First-principles data

Q: What does DFT-PBEsol give for ZnTaZr [Imma, orthorhombic]?
A: The softest optical mode frequency at q = 0 (negative if unstable) is 22.91 cm⁻¹.

Task: estimate the SevenNet-l3i5 (machine-learned potential) result for Pd3Pt2 [I4/mmm, tetragonal].
Answer: softest optical mode frequency at q = 0 (negative if unstable) 63.47 cm⁻¹

Q: What does rev-vdW-DF2 give for CuBaGe3 [I4mm, tetragonal]?
A: The softest optical mode frequency at q = 0 (negative if unstable) is 89.84 cm⁻¹.

Task: estimate the PET-OMAD-S (machine-learned potential) result for GaZn2AlSr [Imm2, orthorhombic].
Answer: softest optical mode frequency at q = 0 (negative if unstable) 91.99 cm⁻¹

Task: estimate the r2SCAN+D3(BJ) result for TiNbSe4 [P-3m1].
Answer: softest optical mode frequency at q = 0 (negative if unstable) 29.24 cm⁻¹

Q: What does DFT-PBEsol give for LiC [Immm, orthorhombic]?
A: The softest optical mode frequency at q = 0 (negative if unstable) is 290.5 cm⁻¹.

Task: estimate the DFT-r2SCAN result for SnCs2ClBr5 [I4mm, tetragonal].
Answer: softest optical mode frequency at q = 0 (negative if unstable) 31.59 cm⁻¹

Task: estimate the PET-MAD-S 1.6 (machine-learned potential) result for AlCu2BSe4 [I-4, tetragonal] (+1.5% [001] uniaxial strain).
Answer: softest optical mode frequency at q = 0 (negative if unstable) 69.46 cm⁻¹

Task: estimate the DFT-PBEsol result for SrLiP [P-6m2, hexagonal] (+2.4% equibiaxial strain in (11-20), other strain components zero).
Answer: softest optical mode frequency at q = 0 (negative if unstable) 106.6 cm⁻¹

Q: What does DFT-HSE06 give for InPd [Pm-3m, cubic] (-1.6% [110] uniaxial strain)?
A: The softest optical mode frequency at q = 0 (negative if unstable) is 132.9 cm⁻¹.

Task: estimate the DFT-PBEsol result for Li2SiS3 [Cmc2_1, orthorhombic] (under 6 GPa).
Answer: softest optical mode frequency at q = 0 (negative if unstable) 73.98 cm⁻¹, relative permittivity ε_r (electronic contribution, averaged over directions) 4.814 and zero-frequency electronic refractive index (directional average) 2.194

Task: estimate the DFT-HSE06 result for Al4N3P [P3m1, trigonal] (under 3 GPa).
Answer: softest optical mode frequency at q = 0 (negative if unstable) 105.3 cm⁻¹

Task: estimate the rVV10 result for BaPb2I6 [R-3m].
Answer: softest optical mode frequency at q = 0 (negative if unstable) 15.74 cm⁻¹

Task: estimate the DFT-r2SCAN result for ordered Ga0.75Al0.25P0.25As0.75 [R3m, rhombohedral] (under biaxial strain of -2.4% in the (11-20) plane).
Answer: softest optical mode frequency at q = 0 (negative if unstable) 52.14 cm⁻¹

Task: estimate the DFT-PBEsol result for Mo4W5 [P-3m1] (+4.5% shear strain between [1-100] and [0001]).
Answer: softest optical mode frequency at q = 0 (negative if unstable) 114.4 cm⁻¹

Q: What does DFT-HSE06 give for Co2CrVTa2 [C2/m, monoclinic]?
A: The softest optical mode frequency at q = 0 (negative if unstable) is 104.1 cm⁻¹.